According to rev-vdW-DF2, NiCp(NO) adsorbed on Al-terminated Ni2Al3(10-11) (remark: some starts fell apart, so it may be short-lived) has a N-O bond length within the adsorbate of 1.50 Å.